Calculated properties

We ran self-consistent phonons (a learned potential corrected by r2SCAN, on DFT's structure as the potential relaxed it when warm) on MgAgAs-type ErAuSn and found that its vibrational free energy F_vib at T = 600 K (SCPH, r²SCAN-corrected ML potential) is -215.4 meV atom⁻¹, its volume at 600 K from SCPH with an r2SCAN-corrected machine-learned potential is 24.85 Å³/atom, its anharmonicity measure σ at 600 K from SCPH with an r2SCAN-corrected potential is 0.26 and its lattice anharmonicity σ at 600 K (SCPH with an r²SCAN-corrected force field, zero-point effects omitted) is 0.26.